an independent-particle absorption spectrum (r2SCAN+D4, shifted to HSE06's gap) run on AsN3S20Cl4 in P1, gap: HSE06, wavelength: 589, thickness: 500 finished: theoretical height of the onset of absorption above the band gap = 0.82 eV, spread of the onset of absorption between polarisations = 0.86 eV, absorption coefficient at 589 nm = 0.03 per μm, limiting solar efficiency of a film 500 nm thick = 6.6 %, refractive index at 589 nm = 2.19, birefringence at 589 nm = 0.226
an independent-particle absorption spectrum (r2SCAN, shifted to HSE06's gap) run on lithium thorium iron hydride LiThFeH5 in Imm2, gap: HSE06, wavelength: 589, thickness: 500 finished: theoretical height of the onset of absorption above the band gap = 0.23 eV, spread of the onset of absorption between polarisations = 0.03 eV, absorption coefficient at 589 nm = 8.47 per μm, limiting solar efficiency of a film 500 nm thick = 25.1 %, refractive index at 589 nm = 2.78, birefringence at 589 nm = 0.247
an independent-particle absorption spectrum (r2SCAN+rVV10, shifted to HSE06's gap) run on lead lutetium copper sulfide PbLuCuS3 in Cmcm, gap: HSE06, wavelength: 589, thickness: 500 finished: theoretical height of the onset of absorption above the band gap = 0.41 eV, refractive index at 589 nm = 3.16, birefringence at 589 nm = 0.110
an independent-particle absorption spectrum (r2SCAN+rVV10, shifted to HSE06's gap) run on tetragonal CsPb2Br5 in I4/mcm, gap: HSE06, wavelength: 589, thickness: 500 finished: theoretical height of the onset of absorption above the band gap = 0.32 eV, spread of the onset of absorption between polarisations = 0.18 eV
an independent-particle absorption spectrum (r2SCAN+U, shifted to HSE06's gap) run on lithium manganese fluoride LiMnF4 in P1, gap: HSE06, wavelength: 589, thickness: 500 finished: theoretical height of the onset of absorption above the band gap = 0.90 eV, spread of the onset of absorption between polarisations = 1.65 eV, absorption coefficient at 589 nm = 0.00 per μm, limiting solar efficiency of a film 500 nm thick = 0.3 %, refractive index at 589 nm = 1.35, birefringence at 589 nm = 0.021
an independent-particle absorption spectrum (r2SCAN+rVV10, shifted to HSE06's gap) run on beta-zirconium nitride chloride, gap: HSE06, wavelength: 589, thickness: 500 finished: theoretical height of the onset of absorption above the band gap = 1.09 eV, refractive index at 589 nm = 2.39, birefringence at 589 nm = 0.143
an independent-particle absorption spectrum (r2SCAN+rVV10, shifted to G0W0's gap) run on LiGaS2 in Pna21, gap: G0W0, wavelength: 589, thickness: 500 finished: theoretical height of the onset of absorption above the band gap = 0.05 eV, refractive index at 589 nm = 2.15, birefringence at 589 nm = 0.016
an independent-particle absorption spectrum (r2SCAN, shifted to HSE06's gap) run on goethite (ferric oxyhydroxide), gap: HSE06, wavelength: 589, thickness: 500 finished: theoretical height of the onset of absorption above the band gap = 0.38 eV, spread of the onset of absorption between polarisations = 0.14 eV, absorption coefficient at 589 nm = 0.00 per μm, limiting solar efficiency of a film 500 nm thick = 0.6 %, refractive index at 589 nm = 2.26, birefringence at 589 nm = 0.030 [observed: refractive index 2.39 (goethite (α), at 589 nm, anisotropic crystal), size of the birefringence 0.14 (goethite, at 589 nm)]
an independent-particle absorption spectrum (r2SCAN, shifted to HSE06's gap) run on Cs2TlScF6 in I4/m, gap: HSE06, wavelength: 589, thickness: 500 finished: theoretical height of the onset of absorption above the band gap = 0.27 eV, spread of the onset of absorption between polarisations = 0.00 eV, absorption coefficient at 589 nm = 0.00 per μm, limiting solar efficiency of a film 500 nm thick = 0.0 %, refractive index at 589 nm = 1.63, birefringence at 589 nm = 0.001
an independent-particle absorption spectrum (r2SCAN, shifted to HSE06's gap) run on barium metatantalate in P-31m, gap: HSE06, wavelength: 589, thickness: 500 finished: theoretical height of the onset of absorption above the band gap = 0.26 eV, spread of the onset of absorption between polarisations = 0.04 eV, absorption coefficient at 589 nm = 0.00 per μm, limiting solar efficiency of a film 500 nm thick = 0.0 %, refractive index at 589 nm = 1.95, birefringence at 589 nm = 0.066
an independent-particle absorption spectrum (r2SCAN, shifted to HSE06's gap) run on calcite-type aluminum orthoborate, gap: HSE06, wavelength: 589, thickness: 500 finished: theoretical height of the onset of absorption above the band gap = 0.59 eV, spread of the onset of absorption between polarisations = 0.11 eV, absorption coefficient at 589 nm = 0.00 per μm, limiting solar efficiency of a film 500 nm thick = 0.0 %, Abbe number = 92.9
an independent-particle absorption spectrum (r2SCAN+rVV10, shifted to HSE06's gap) run on TaVH2Se4 in P-6m2, gap: HSE06, wavelength: 589, thickness: 500 finished: theoretical height of the onset of absorption above the band gap = 1.01 eV, spread of the onset of absorption between polarisations = 0.20 eV, absorption coefficient at 589 nm = 0.00 per μm, limiting solar efficiency of a film 500 nm thick = 7.4 %, refractive index at 589 nm = 3.91, birefringence at 589 nm = 0.727